First-principles data

We ran r2SCAN+rVV10 on RbLa₄InTe₄ (#12) and found that its formation enthalpy is -1.55 eV/atom. We ran GGA-PBEsol on ZrGaAl₂ (#123) and found that its formation enthalpy is -0.49 eV/atom. When silver metaborate (AgBO₂) (#9) is calculated with HSE, the formation enthalpy is -1.58 eV/atom. When Bi₆As₁₀O₂₃ (#1) is calculated with r²SCAN, the formation enthalpy is -1.27 eV/atom. When Mg₂TaN₃ (#63) is calculated with r²SCAN, the formation enthalpy is -1.30 eV/atom. When NaLi2In4Rh5F30 (P-3) is calculated with r²SCAN, the formation enthalpy is -2.37 eV/atom. When Ta₁₇Se₄S₃ (#99) is calculated with r²SCAN, the formation enthalpy is -0.44 eV/atom. We ran r2SCAN+rVV10 on Dy₆HgSi₂ (#71) and found that its formation enthalpy is -0.61 eV/atom. We ran r²SCAN on FeGaAl (I4mm) and found that its formation enthalpy is -0.12 eV/atom. We ran r²SCAN on lead hafnate (PbHfO₃) (#14) and found that its formation enthalpy is -2.73 eV/atom. We ran r²SCAN on CrNb₄V₂SiO₂₀ (#81) and found that its formation enthalpy is -2.64 eV/atom. When FeCoSi (Pnma) is calculated with r²SCAN, the formation enthalpy is -0.26 eV/atom. When Pd₄Sb (#12) is calculated with r²SCAN, the formation enthalpy is -0.33 eV/atom. When LiB₃N (#14) is calculated with r²SCAN, the formation enthalpy is -0.45 eV/atom. When germanium dioxide (GeO₂) (#6) is calculated with r²SCAN, the formation enthalpy is -1.74 eV/atom. In experiments on GeO2 (phase not stated), the formation enthalpy is -138.7 kcal/mol (crystalline). We ran r2SCAN+rVV10 on NaZn₄Ga (#187) and found that its formation enthalpy is -0.03 eV/atom.